1. TiRu2 (Cmmm): DFT (PBEsol) volume 14 Å³/atom
2. HfSe2BrCl (P1): HSE06+D3(BJ) hole mass (harmonic mean over directions) 1.552 m_e, highest zone-centre vibration of the computed cell 329.4 cm⁻¹, energy of mixing from HfSe2Cl2 and HfSe2Br2 in the P-1 structure 5.046 meV/atom
3. Sr2AuZn (R3m): PET-OMat-S (machine-learned potential) elastic constant C44 5.98 GPa, Poisson's ratio (Hill average) 0.295, longitudinal speed of sound in a polycrystal 2.483 km/s, transverse speed of sound in a polycrystal 1.338 km/s, elastic Debye temperature 135.3 K
4. A15 Nb3Au: HISS (remark: without LO-TO splitting) top optical phonon 276 cm-1
5. VF2Cl2 (P2/c), at 1.5 GPa: LDA+U largest spin moment on one atom 1.010 μB
6. TiNiCuAl (F-43m), at 4 GPa: DFT (PBEsol) density of states within about 0.2 eV of the Fermi level 0.498 states/eV per atom, mean Fermi velocity 3.181 10⁵ m/s
7. ScGaZnO4 (R3m), -0.75% biaxial strain in the (0001) plane: rVV10 volume 12 Å³/atom
8. ordered Mo0.5W1.5Nb (P4/mmm): HSE06 hybrid DFT (remark: without LO-TO splitting) top optical phonon 273 cm-1